{"formula": "PdTl2", "sg": "I4/mcm", "case": "r2SCAN-relaxed structure", "xc": "PBEsol + Boltzmann transport with a constant mean free path", "remark": "the same calculation in r2SCAN missed its lab check; the mean Hall coefficient's sign depends on the scattering that is assumed", "weak-field ordinary Hall coefficient at 295 K with the magnetic field along the a axis [×10⁻¹⁰ m³/C]": -0.880, "RH (ordinary, B → 0, B ∥ c, T = 295 K, negative if electron-like) [×10⁻¹⁰ m³/C]": -1.77, "ordinary Hall coefficient R0 in the weak-field limit at 295 K, averaged over directions (negative for electron-like carriers) [×10⁻¹⁰ m³/C]": -1.18}
{"formula": "LuMo6Se8 Chevrel phase", "case": "r2SCAN-relaxed structure", "xc": "HSE06 + Boltzmann transport with a constant relaxation time", "remark": "the same calculation in r2SCAN missed its lab check on Hall coefficients for a constant mean free path; the mean Hall coefficient's sign depends on the scattering that is assumed; so anisotropic that a polycrystal's value can lie far from the mean", "weak-field ordinary Hall coefficient at 295 K with the magnetic field along the a axis [×10⁻¹⁰ m³/C]": 13.6, "RH (ordinary, B → 0, B ∥ c, T = 295 K, negative if electron-like) [×10⁻¹⁰ m³/C]": -31.9, "ordinary Hall coefficient R0 in the weak-field limit at 295 K, averaged over directions (negative for electron-like carriers) [×10⁻¹⁰ m³/C]": -1.56}